TiTa2Mn3 in P4/mmm
functional: r²SCAN + SOC
μ_orb of Ti (spins ∥ a): -0.012 Bohr magnetons

Y₂FeIn in No. 123
functional: r²SCAN + SOC
orbital contribution to the Y magnetic moment with spins oriented along the c axis: -0.009 Bohr magnetons
μ_orb of Y (spins ∥ a): -0.004 Bohr magnetons

Sr₂MnTiO₆ in No. 123
functional: r²SCAN + SOC
orbital contribution to the Mn magnetic moment with spins oriented along the c axis: -0.014 Bohr magnetons
μ_orb of Mn (spins ∥ a): -0.015 Bohr magnetons

MnRh₄In₃ in No. 123
functional: r²SCAN + SOC
orbital contribution to the Mn magnetic moment with spins oriented along the c axis: 0.020 Bohr magnetons
orbital contribution to the Rh magnetic moment with spins oriented along the c axis: 0.004 Bohr magnetons
μ_orb of Mn (spins ∥ a): 0.019 Bohr magnetons

Y3Co7Zn2 in R-3m
functional: r²SCAN + SOC
orbital contribution to the Zn magnetic moment with spins oriented along the c axis: 0.000 Bohr magnetons
μ_orb of Zn (spins ∥ a): -0.002 Bohr magnetons

V₂AlSb₃ in No. 115
functional: r²SCAN + SOC
orbital contribution to the V magnetic moment with spins oriented along the c axis: 0.003 Bohr magnetons

MgZrMn₂Ge₂ in No. 99
functional: r²SCAN + SOC
orbital contribution to the Mn magnetic moment with spins oriented along the c axis: 0.013 Bohr magnetons
μ_orb of Zr (spins ∥ a): -0.011 Bohr magnetons
μ_orb of Mn (spins ∥ a): 0.014 Bohr magnetons

K2LiMnH6 in P-3m1
functional: r²SCAN + SOC
orbital contribution to the Mn magnetic moment with spins oriented along the c axis: -0.008 Bohr magnetons
μ_orb of Mn (spins ∥ a): 0.016 Bohr magnetons

Pd₄Pt₃Ag in No. 12
functional: r²SCAN + SOC
local orbital moment on Ag with [1 0 0.19] as the spin quantisation axis: -0.002 Bohr magnetons

MnPt6In in P4/mmm
functional: r²SCAN + SOC
orbital contribution to the Mn magnetic moment with spins oriented along the c axis: 0.029 Bohr magnetons
orbital contribution to the In magnetic moment with spins oriented along the c axis: 0.001 Bohr magnetons
μ_orb of Mn (spins ∥ a): 0.030 Bohr magnetons
μ_orb of In (spins ∥ a): 0.002 Bohr magnetons

TaCo₂Ni in No. 119
functional: r²SCAN + SOC
orbital contribution to the Ta magnetic moment with spins oriented along the c axis: 0.016 Bohr magnetons
μ_orb of Ta (spins ∥ a): 0.005 Bohr magnetons
μ_orb of Ni (spins ∥ a): -0.008 Bohr magnetons

Rb₂MnCl₄ in No. 139
functional: r²SCAN + SOC
orbital contribution to the Mn magnetic moment with spins oriented along the c axis: 0.005 Bohr magnetons
orbital moment μL of Mn with magnetisation parallel to [110]: 0.005 Bohr magnetons

serrabrancaite (MnPO₄·H₂O)
functional: r²SCAN + SOC
local orbital moment on Mn with [1 0 0.93] as the spin quantisation axis: -0.019 Bohr magnetons
Mn orbital moment for magnetization along the b axis: -0.009 Bohr magnetons

Sc6CrTe2 in P-62m
functional: r²SCAN + SOC
orbital contribution to the Cr magnetic moment with spins oriented along the c axis: -0.013 Bohr magnetons
μ_orb of Cr (spins ∥ a): -0.013 Bohr magnetons

Ni₂Pd₅Au₅ in No. 12
functional: r²SCAN + SOC
orbital moment μL of Ni with magnetisation parallel to [403]: 0.075 Bohr magnetons

Y₂ScVO₆ in No. 146
functional: r²SCAN + SOC
local orbital moment on V with [0.07 0.03 1] as the spin quantisation axis: -0.024 Bohr magnetons